Calculated properties

* gas-phase reaction WBr4 → WBr3 + Br: PBE0-D3(BJ) W-Br distance to the leaving ligand in the reactant 2.379 Å, total Wiberg-Mayer bond order to the leaving ligand 1.06, relaxed force constant of the bond that breaks 251 N/m, Bader charge on the leaving ligand in the reactant -0.43 e, electronic dissociation energy to unrelaxed fragments 365 kJ/mol